Simulation summary

Ti3Zn2Al [P4/mmm, No. 123] | DFT (LDA) | density of states within about 0.2 eV of the Fermi level: 0.957 states/eV per atom
AgAl7 [P-1, No. 2] | DFT (LDA) | density of states within about 0.2 eV of the Fermi level: 0.346 states/eV per atom
CaScCu2Ge2 [P-3m1, No. 164] | DFT-PBEsol | density of states within about 0.2 eV of the Fermi level: 0.398 states/eV per atom | shear modulus (Hill average): 52.46 GPa | Young's modulus (Hill average): 129.0 GPa | elastic constant C11: 196.4 GPa | elastic constant C12: 49.37 GPa | elastic constant C13: 40.04 GPa
HfRh2Zn [I4/mmm, No. 139], cell parameters taken from TaRh2Zn | DFT-r2SCAN | density of states within about 0.2 eV of the Fermi level: 0.381 states/eV per atom | mean Fermi velocity: 6.661 10⁵ m/s
L12 AgCu3 [Pm-3m, No. 221] | DFT-HSE06 (remark: doubtful) | density of states within about 0.2 eV of the Fermi level: 0.292 states/eV per atom | mean Fermi velocity: 10.77 10⁵ m/s
SrNi2Si2 [I4/mmm, No. 139] | WC | density of states within about 0.2 eV of the Fermi level: 0.595 states/eV per atom
LaRhGe [P4/nmm, No. 129] | r2SCAN+rVV10 | density of states within about 0.2 eV of the Fermi level: 0.811 states/eV per atom
IrRh2Al4 [Cmmm, No. 65] | DFT-r2SCAN | density of states within about 0.2 eV of the Fermi level: 0.349 states/eV per atom
CaVB4 [P6/mmm, No. 191] | DFT-HSE06 | density of states within about 0.2 eV of the Fermi level: 0.347 states/eV per atom | shear modulus (Hill average): 193.0 GPa | Young's modulus (Hill average): 434.7 GPa | elastic constant C11: 513.1 GPa | elastic constant C12: 69.79 GPa | elastic constant C13: 51.64 GPa
In2Al2N3As [Pmm2], on the lattice of Ga2Al2N3As | mTASK | density of states within about 0.2 eV of the Fermi level: 0.056 states/eV per atom
Ag2In [Cmcm, No. 63], (001) biaxial strain, ε = -1.5% | WC | density of states within about 0.2 eV of the Fermi level: 0.290 states/eV per atom
TaW2B6 [R-3m, No. 166] | DFT (LDA) | density of states within about 0.2 eV of the Fermi level: 0.305 states/eV per atom
Ir2Al2Ge [P-3m1, No. 164] | HISS | density of states within about 0.2 eV of the Fermi level: 0.288 states/eV per atom | shear modulus (Hill average): 90.84 GPa | Young's modulus (Hill average): 238.3 GPa | elastic constant C11: 328.4 GPa | elastic constant C12: 163.7 GPa | elastic constant C13: 143.3 GPa
TiW2NbSi4 [Pmm2, No. 25] | vdW-DF | density of states within about 0.2 eV of the Fermi level: 0.489 states/eV per atom
SrCdZnSi2 [I-4m2, No. 119] | DFT-HSE06 | density of states within about 0.2 eV of the Fermi level: 0.123 states/eV per atom
TiV2C [Cmcm, No. 63] | DFT-PBEsol | density of states within about 0.2 eV of the Fermi level: 0.731 states/eV per atom | shear modulus (Hill average): 123.4 GPa | Young's modulus (Hill average): 314.1 GPa | Poisson's ratio (Hill average): 0.273 | longitudinal speed of sound in a polycrystal: 8.114 km/s | transverse speed of sound in a polycrystal: 4.537 km/s